First-principles data

crystal	symmetry	functional	remark	formation enthalpy [eV atom⁻¹]
SrMgGa4	P-6m2	rMS-RPBEl	-	-0.34
LiMgNaS2	I-4m2	r2SCAN	-	-1.43
KCd4Sb3	P4/mmm	LDA	-	-0.11
ordered Zn0.25Hg0.75Se0.25Te0.75	R3m	revTPSS	doubtful: it includes the strain energy of another functional's geometry	-0.16
LaRhGe	I41md	PBEsol	-	-0.87
FeRh2Sb	I4/mmm	r2SCAN	-	-0.26
2H-YCuO2	P63/mmc	SevenNet-l3i5+D3(BJ) (machine-learned potential)	-	-2.37
ordered Cd0.6Zn0.4S0.8Se0.2	R3m	HSE06	-	-0.82